When a Pd7Te(111) slab (space group Fm-3m, cubic) is calculated with DFT-r2SCAN (remark: on the Pd side of (111), with the saddle 0.72 eV below the gas), the barrier to splitting gaseous H2S in r2SCAN is 0.00 eV.
We ran DFT-r2SCAN on the (001) surface of Ru4Pt3 (space group I4/mmm) (remark: on (001), with the saddle 0.44 eV below the gas) and found that its barrier to splitting gaseous H2S in r2SCAN is 0.00 eV.